DFT (PBEsol) gives the (010) surface of ZrVSe4 in Pc (19.0 Å film) a vacuum work function of 5.21 eV.
PET-OMAD-S (machine-learned potential) predicts that a (001) slab of pyrite-type PtP₂ in Pa3̄ (slab thickness = 11.4 Å) has a surface energy of 1.55 J m⁻².
DFT (PBEsol) gives a (112̄0) slab of ordered CdS₀.₅Se₀.₅ in R3m (slab thickness = 6.3 Å) a surface energy of 0.40 J m⁻².
DFT-LDA predicts that As1 Ga2 In1 Sb2 in P3m1 has an average DOS within approximately ±0.4 eV of the Fermi level of 0.090 states/eV per atom.
DFT (PBEsol) gives Hf1 O4 Si1 in Pmn2₁ an a-axis lattice constant of 2.980 Å, a cell parameter along the b axis of 9.139 Å and a c of 4.457 Å.
HSE06 hybrid DFT gives Mg2 O6 Si1 Sn1 in R3 a calculated largest gap near E_F of 5.474 eV and a calculated occupied-unoccupied gap of 5.474 eV.
r2SCAN meta-GGA predicts that a nanosheet of Cr3 Pt1 Se8 has a vacuum work function of 5.99 eV.
DFT (PBEsol) gives Co1 Fe4 in R3̄m a total magnetic moment per atom of 2.36 μB per atom.
TPSS gives ZrAs2 in Pnma (remark: doubtful: it includes the strain energy of another functional's geometry) an enthalpy of formation of -0.92 eV/atom.
r2SCAN meta-GGA gives a (001) slab of ordered Zr₀.₂Ti₀.₈N in I4/m (slab thickness = 4.3 Å) a vacuum work function of 2.41 eV.
DFT (PBEsol) gives B2 Nb1 in Cmmm a volume per atom of 9.1 Å3/atom.
DFT (PBE) gives a (110) slab of S2 Ti1 in I4̄2d (slab thickness = 9.5 Å) a calculated minimum vertical band gap of 1.236 eV.
PET-MAD-S 1.6 (machine-learned potential) gives Hg2 S1 Te2 Zn1 in Cm a shear modulus (VRH average) of 17.00 GPa, a Young's modulus (Voigt–Reuss–Hill average) of 45.46 GPa, a max. Γ phonon freq. (computed cell) of 288.1 1/cm, a ΔE_mix vs. Imm2 Hg₂ZnTe₃ and Imm2 Hg₂ZnS₃ of 20.91 meV per atom, a Voigt-Reuss-Hill Poisson ratio ν_VRH of 0.337 and a longitudinal sound velocity v_l (polycrystalline) of 3.135 km s⁻¹.
WC gives the (110) surface of CoNi3B2 in Fmm2 (7.2 Å film) (remark: doubtful: it includes the strain energy of another functional's geometry) a surface energy of 3.03 J m⁻².
r2SCAN meta-GGA gives Ga_Si in ordered TaSi₀.₅Ge₀.₅ in Imm2 (on 1 of 8 sublattice sites) a substitutional energy of 0.25 eV.
DFT-LDA predicts that a (0001) slab of A7 Sb (slab thickness = 7.4 Å) (remark: doubtful: it includes the strain energy of another functional's geometry) has a surface energy of 0.33 J m⁻².